Simulation summary

## GaZr$_4$C$_3$ (P6$_3$/mmc, hexagonal)
r2SCAN meta-GGA results
highest phonon frequency: 644 cm-1

## Au$_2$MnF$_8$ (P2$_1$/c, monoclinic)
r²SCAN+U and HSE06 results
electronic permittivity: 2.80
ionic permittivity: 2.84
refractive index: 1.67
birefringence: 0.279
reflectance below the gap: 0.064
electronic polarisability: 14.5 Å³ per formula unit